Calculated properties

| Compound | Symmetry | Case | Functional | Remark | Result | experimental value |
|---|---|---|---|---|---|---|
| CoGe2 | I4/mcm | - | LDA | - | mean density of states in a window of roughly ±0.2 eV centred on E$_{F}$ 0.431 states/eV per atom | - |
| In$_{2}$Al$_{2}$Mo$_{2}$Sc | Imm2, #44 | - | HSE06 | - | calculated electronic band gap 0.00 eV | - |
| Al$_{2}$Ga$_{3}$SbN$_{3}$As$_{3}$(10$\bar{1}$0) slab | P31m, #157 | 15.4-Å-thick slab | PBEsol | - | calculated direct gap E$_{g}$,dir 0.592 eV | - |
| ZnCu$_{2}$Y | Pnma, #62 | - | r2SCAN+SOC | - | ΔH$_{f}$ -0.28 eV/atom | - |
| CuPtZr$_{4}$(100) slab | I422, #97 | 10.0-Å-thick slab | r2SCAN | - | calculated electronic band gap 0.00 eV | - |
| PtIr$_{2}$Sc$_{4}$ | R$\bar{3}$m, #166 | neutral Ir-site vacancy, cell size N$_{atoms}$ = 28 | mTASK | - | mean density of states in a window of roughly ±0.4 eV centred on E$_{F}$ 0.449 states/eV per atom | - |
| ordered Hf$_{2}$Ge$_{0.5}$Si$_{0.5}$ | P4/mcc, #124 | Zr atom occupying a Hf lattice site, 1 out of 16 | optPBE-vdW | - | mean density of states in a window of roughly ±0.4 eV centred on E$_{F}$ 0.470 states/eV per atom | - |
| AlSb(100) slab | P4$_{2}$/mnm, #136 | 7.5-Å-thick slab | HISS+SOC | - | electron affinity (EA) 4.42 eV | AlSb (zincblende, F-43m): electron affinity = 3.64 eV (298 K) |
| W$_{2}$NbGe$_{2}$Si$_{4}$ | I4mm, #107 | - | PBEsol | - | mean density of states in a window of roughly ±0.2 eV centred on E$_{F}$ 0.231 states/eV per atom; G$_{H}$ 165.2 GPa; Young's modulus (Voigt–Reuss–Hill average) 389.4 GPa; elastic stiffness c11 346.1 GPa; elastic stiffness c12 144.5 GPa; elastic stiffness c13 96.88 GPa | - |
| Al$_{4}$Pt$_{4}$Ba | - | (101) thin film, film thickness ~8 Å, plane indexed on the ordered lattice, Zn replacing the outermost Al atoms | r2SCAN | - | work function φ 4.30 eV | - |
| Nb$_{2}$TaGe$_{6}$(001) slab | C222, #21 | 20.2-Å-thick slab | rev-vdW-DF2 | doubtful: it includes the strain energy of another functional's geometry | surface energy per unit area 1.84 J/m2 | - |
| ReMnSr$_{2}$Si$_{2}$ | P$\bar{4}$m2, #115 | - | N12 | - | mean atomic volume 22.9 Å³/atom | - |